Ag2BeSnSe4 (space group I-4), Li on Be's site by r2SCAN+rVV10 with HSE06 band edges -> trap level Et − Ev (0/1−) 0.06 eV, trap depth Ec − Et (0/1−) 1.37 eV
Zr5C3As2 (space group R-3m), (10-11)-oriented surface, top layer As, then Zr, Zr, C, C and Zr by DFT (r2SCAN) -> vacuum work function 4.3 eV